First-principles data

Q: What does PBEsol give for ordered Hf2Fe2CuRhAl0.5In1.5 in Fmm2, no. 42?
A: The N(E) within ~0.4 eV of EF is 0.639 states/eV per atom and the maximum site-projected spin moment is 1.093 μB.

Task: estimate the BEEF-vdW result for FeCo3 in Pmmn, no. 59.
Answer: N(E) within ~0.4 eV of EF 1.424 states/eV per atom, spin polarization ratio near the Fermi energy -11.51 % and maximum site-projected spin moment 2.452 μB

Q: What does rev-vdW-DF2 give for TaWMo2Se8 in P-6m2, no. 187 (-1.5% biaxial strain in the (0001) plane)?
A: The N(E) within ~0.4 eV of EF is 0.249 states/eV per atom, the energy relative to the unstrained structure is 6.536 meV atom⁻¹ and the mean biaxial stress (tension positive) is -3.345 GPa.

Q: What does PBEsol give for ordered Hf0.5Ti0.5ZrPtSi3 in Cm, no. 8?
A: The N(E) within ~0.4 eV of EF is 0.528 states/eV per atom.

Q: What does rev-vdW-DF2 give for Ta2Sn3S3Se7 in P3m1?
A: The N(E) within ~0.4 eV of EF is 0.316 states/eV per atom.

Task: estimate the HSE06 result for BaIn in P-1, no. 2.
Answer: N(E) within ~0.4 eV of EF 0.474 states/eV per atom

Task: estimate the PBEsol+SOC result for TaPt3 in Pmmn, no. 59 (on the lattice of TaAu3).
Answer: N(E) within ~0.4 eV of EF 0.628 states/eV per atom

Q: What does r²SCAN give for MnIrCoAl in P42/mmc, no. 131?
A: The N(E) within ~0.4 eV of EF is 0.468 states/eV per atom, the spin polarization ratio near the Fermi energy is 31.87 %, the maximum site-projected spin moment is 3.227 μB and the energy relative to the ordered F-43m structure is 5.436 meV atom⁻¹.

Task: estimate the rVV10 result for C14H8CuP6O2 in P-1 (at 3 GPa).
Answer: N(E) within ~0.4 eV of EF 0.104 states/eV per atom

Q: What does PBEsol give for GaSb in Pa-3?
A: The N(E) within ~0.4 eV of EF is 0.204 states/eV per atom, the polycrystalline shear modulus in the Voigt-Reuss-Hill approximation is 29.17 GPa, the VRH Young's modulus is 73.72 GPa, the elastic constant C11 is 87.54 GPa, the elastic constant C12 is 34.14 GPa and the elastic constant C44 is 30.95 GPa.
When GaSb (phase not stated) is measured, the shear modulus is 34.2 GPa (isotropic average). When GaSb (sphalerite, F-43m) is measured, the Young's modulus is 76 GPa.

Q: What does optPBE-vdW give for NiTi in P-3 (+1.12% shear strain between [0001] and [1-100])?
A: The N(E) within ~0.4 eV of EF is 1.221 states/eV per atom.

Task: estimate the r2SCAN-L result for In4Ga2N3As3 in P3m1, no. 156.
Answer: N(E) within ~0.4 eV of EF 0.133 states/eV per atom

Task: estimate the PBEsol result for Mg3WAu12 in P4/mmm, no. 123 (on the lattice of Mg3WPt12).
Answer: N(E) within ~0.4 eV of EF 0.576 states/eV per atom

Q: What does r2SCAN+SOC give for NbMoCu2Al4 in P-4m2, no. 115?
A: The N(E) within ~0.4 eV of EF is 0.594 states/eV per atom.

Q: What does HISS give for Rh4Au2Ni5 in P-1?
A: The N(E) within ~0.4 eV of EF is 0.293 states/eV per atom, the spin polarization ratio near the Fermi energy is -30.86 % and the maximum site-projected spin moment is 1.192 μB.

Task: estimate the PBEsol result for GePb2 in P-3m1, no. 164.
Answer: N(E) within ~0.4 eV of EF 0.506 states/eV per atom

Q: What does PBEsol give for Sc5TiRu8In2 in P2/m, no. 10?
A: The N(E) within ~0.4 eV of EF is 0.826 states/eV per atom, the polycrystalline shear modulus in the Voigt-Reuss-Hill approximation is 73.16 GPa, the VRH Young's modulus is 192.3 GPa, the polycrystalline Poisson's ratio ν (Hill average) is 0.314, the polycrystalline longitudinal sound velocity is 5.583 km/s and the shear sound speed (polycrystalline) is 2.906 km/s.

Q: What does WC give for MgAg2TeSe4 in Cmmm, no. 65?
A: The N(E) within ~0.4 eV of EF is 0.527 states/eV per atom.

Task: estimate the r²SCAN result for UVC2 in Pnma (+1.5% uniaxial strain along [001]).
Answer: N(E) within ~0.4 eV of EF 0.924 states/eV per atom, energy relative to the unstrained structure 2.843 meV atom⁻¹ and uniaxial stress (tension positive) 5.322 GPa

Q: What does PBEsol give for FeBi2O6 in Pnnm, no. 58 (at 10 GPa)?
A: The N(E) within ~0.4 eV of EF is 0.372 states/eV per atom, the spin polarization ratio near the Fermi energy is -24.96 % and the maximum site-projected spin moment is 1.271 μB.

Task: estimate the HSE06 result for Ni12AlP3 in P4/mmm (-0.8% biaxial strain in the (100) plane).
Answer: N(E) within ~0.4 eV of EF 0.393 states/eV per atom, energy relative to the unstrained structure 1.396 meV atom⁻¹ and mean biaxial stress (tension positive) -2.626 GPa

Task: estimate the LDA result for Nb2MoReTe8 in P3m1.
Answer: N(E) within ~0.4 eV of EF 0.622 states/eV per atom and maximum site-projected spin moment 0.000 μB

Task: estimate the r²SCAN result for CrAu2Ni in I-4m2, no. 119.
Answer: N(E) within ~0.4 eV of EF 0.869 states/eV per atom and maximum site-projected spin moment 3.669 μB

Q: What does N12 give for ordered CuSn0.5Si0.5P2 in C2, no. 5 (remark: doubtful: the average over energy may be far from the value at the Fermi level itself, and can even change the other way)?
A: The N(E) within ~0.4 eV of EF is 0.456 states/eV per atom.

Task: estimate the rev-vdW-DF2 result for Ta5WMo6 in Immm, no. 71.
Answer: N(E) within ~0.4 eV of EF 0.618 states/eV per atom

Q: What does r²SCAN give for Hf12Te3S in P1 (+3.6% biaxial strain in the (001) plane, other dimensions held)?
A: The N(E) within ~0.4 eV of EF is 0.626 states/eV per atom and the mean biaxial stress (tension positive) is 8.492 GPa.

Q: What does HSE06 give for Mn3PtNi2 in Pmma, no. 51?
A: The N(E) within ~0.4 eV of EF is 0.264 states/eV per atom, the spin polarization ratio near the Fermi energy is -9.92 % and the maximum site-projected spin moment is 4.030 μB.

Q: What does PBEsol give for Ga6N3As2Sb in Cm, no. 8?
A: The N(E) within ~0.4 eV of EF is 0.090 states/eV per atom.

Task: estimate the optPBE-vdW result for CaIrCoSi2 in F222, no. 22 (I-4m2 order).
Answer: N(E) within ~0.4 eV of EF 0.400 states/eV per atom

Task: estimate the PBEsol result for Sn7S2SeTe4 in R3m, no. 160 (on the lattice of Ge7S2SeTe4).
Answer: N(E) within ~0.4 eV of EF 0.196 states/eV per atom

Task: estimate the LDA result for MoPt2Cd in P4/mmm (on the lattice of CrPt2Cd).
Answer: N(E) within ~0.4 eV of EF 0.526 states/eV per atom

Q: What does HSE06 give for Ca3Ta2O3S4 in P63, no. 173?
A: The N(E) within ~0.4 eV of EF is 0.214 states/eV per atom.